Formula & Method & Remark & E$_m$ of the Bi–vacancy complex on Cu sites, ∥ [1-10] [eV] & E$_m$ of the Bi–vacancy complex on Cu sites, ∥ [11-2] [eV] \\
\hline
Bi diffusion along the Σ3 (111)[1-10] symmetric tilt grain boundary in fcc Cu & RPBE & the same calculation in r2SCAN missed its lab check & 0.75 & 0.75 \\